First-principles data

Q: What does r²SCAN give for Ag2TaNbO6 [R3] (under biaxial strain of +2% in the (11-20) plane)?
A: The calculated smallest direct gap is 2.359 eV.

Q: What does GGA-PBEsol give for a two-dimensional structure of VSSe (in the unit cell of MoSSe)?
A: The maximum spin magnetic moment on a single atom is 0.684 μB.

Task: estimate the GGA-PBEsol result for SrCaF4 [R-3m] (-1.5% biaxial strain in the (0001) plane).
Answer: lattice strain Δd/d_0 of the (0001) planes 1.428 %

Q: What does GGA-PBEsol give for WSiC2 [P6_3mc] (under biaxial strain of -2.4% in the (10-10) plane)?
A: The calculated band-gap energy is 0.00 eV.